| crystal | symmetry | method | result |
|---|---|---|---|
| beta-SnWO4 | - | r²SCAN+rVV10 | minimum optical phonon frequency at q = 0 57 cm^-1; maximum zone-center phonon frequency with LO-TO splitting 973 cm^-1; smallest principal static dielectric constant 15.36 |
| Ba3Sn6As4S15 | R3m | r²SCAN+rVV10 | minimum optical phonon frequency at q = 0 -14 cm^-1; maximum zone-center phonon frequency with LO-TO splitting 366 cm^-1 |
| LiBF4 | I-4 | r²SCAN+rVV10 | minimum optical phonon frequency at q = 0 72 cm^-1; maximum zone-center phonon frequency with LO-TO splitting 1156 cm^-1 |
| Cl2 Ho4 O5 | R-3m | r²SCAN+D4 | minimum optical phonon frequency at q = 0 43 cm^-1; maximum zone-center phonon frequency with LO-TO splitting 578 cm^-1; smallest principal static dielectric constant 6.39 |